First-principles data

Crystal & Symmetry & Case & Method & Result \\
\hline
GeAs & No. 55 & temperature: 300 & r²SCAN & phonon thermal conductivity along the c axis at 300 K from r2SCAN Boltzmann transport calculations 35.51 W/mK \\
Li$_{2}$Si$_{2}$O$_{5}$ & No. 59 & temperature: 300 & Boltzmann equation in PET-MAD, on a structure that the potential relaxed and DFT didn't & mean LTC at 300 K (phonon Boltzmann equation, machine-learned force field) 22.70 W/mK; highest principal lattice thermal conductivity at 300 K from the Peierls–Boltzmann equation with a machine-learned force field 47.97 W/mK; phonon thermal conductivity κ$_{ph}$ in the direction where it is lowest, from the Boltzmann equation with an ML potential at 300 K 9.17 W/mK; anisotropy factor κ$_{lat}$(max)/κ$_{lat}$(min) at T = 300 K from the BTE with MLIP force constants 5.23; directionally averaged lattice thermal conductivity κ$_{L}$ of the isotopically pure crystal at 300 K from the phonon BTE with an ML potential 23.14 W/mK; mean relative phonon linewidth at 300 K (BTE, machine-learning potential) 1.14 % \\
PtGa$_{2}$O$_{5}$ & No. 12 & - & r²SCAN & orientationally averaged coefficient of linear thermal expansion α$_{L}$ at 300 K from fully quasiharmonic r²SCAN calculations 4.1 ×10⁻⁶ K⁻¹; fraction of the positive contribution to thermal expansion canceled by modes with negative Grüneisen parameters at 300 K (r2SCAN) 16 % \\
ZnB4N4 & P-3m1 & - & r2SCAN+rVV10 & crystal density 2.98 g cm⁻³; energy above the lowest-energy combination of other phases 42 meV/atom; cohesive energy (E$_{coh}$) 6.33 eV/atom; DOS at E$_{F}$ 0.04 per eV per atom \\